Calculated properties

GGA-PBEsol run on HfNi2Si2 in P4/nmm finished: cell volume per atom = 13.2 Å^3/atom
HSE run on Rb5Cl4I in C2/m finished: cell volume per atom = 39.7 Å^3/atom